Computed values

Ni4 Pd5 (#71), ε_[100] = -1%, uniaxial | r2SCAN | net spin moment: 0.58 Bohr magnetons per atom
Mg8 Se1 Te7 (#25), ε_[010] = +4.5%, uniaxial | HSE06 | V/N: 33.1 A^3/atom
N4 Nb1 Ru1 Ti2 (#160) | SevenNet-0 (machine-learned potential) (remark: without LO-TO splitting) | highest optical phonon frequency at Γ: 599 cm-1
Cu2 Dy1 Pb1 (#225) | MACE-MPA-0 (machine-learned potential) | min. optical phonon freq. at Γ (imag. as negative): 96.21 cm-1